Computed values

| crystal | symmetry | system | method | remark | result | measured |
|---|---|---|---|---|---|---|
| Zr3Si3N8 | P-6 | - | MACE-MPA-0 (machine-learned potential) | - | Voigt–Reuss–Hill shear modulus 14.05 GPa; Hill-averaged Young's modulus 40.27 GPa; elastic constant C11 107.5 GPa; elastic constant C12 101.0 GPa; elastic constant C13 72.08 GPa; elastic constant C33 221.4 GPa | - |
| KCa4AsO3 | P-6m2 | -1% biaxial strain in the (10-10) plane | MACE-MPA-0 (machine-learned potential) | - | strain energy per atom 0.800 meV/atom; average in-plane stress (tensile positive) -0.544 GPa | - |
| Pb4SnTe5 | I4/mmm | - | PET-MAD-S 1.6 (machine-learned potential) | - | atomic volume 34.6 A^3/atom | - |
| L21 VNi2Sn | - | - | GGA-PBE | doubtful | volumetric mass density 8.626 g/cm^3 | - |
| PdNi3Si4 | Pmc21 | - | r2SCAN meta-GGA | - | atomic volume 12.6 A^3/atom | - |
| GeBi3SbSe7 | P3m1 | - | optB88-vdW | doubtful: the gap is so narrow that the bands may be inverted | orientationally averaged effective hole mass (harmonic average) 0.169 m₀ | - |
| Cd2STe | P3m1 | biaxially strained by +3% in the (0001) plane | PBE+D4 | without LO-TO splitting | highest phonon wavenumber at q = 0 (without LO–TO splitting) 249 cm^-1 | - |
| ZrHf3O8 | P2/m | - | r2SCAN meta-GGA | - | incompressibility 223 GPa | - |
| MgZnO2 | P-1 | - | DFT-LDA | - | formation energy per atom -2.38 eV per atom | - |
| orthorhombic indium monosulfide | - | at 1 GPa | PBE0@PBE | - | computed band gap 1.85 eV | InS (β, orthorhombic, Pnnm) at ambient pressure: band gap = 2.07 eV (indirect) |
| In4AlAs5 | I-4m2 | - | MACE-MPA-0 (machine-learned potential) | - | atomic volume 28.3 A^3/atom | - |
| barium titanate (BaTiO3) | Pm-3m | at the lattice parameters of SrTiO3 | WC | - | CBM effective mass 0.58 m₀ | unstrained BaTiO3 (P4mm): electron mass = 6.5 m_e |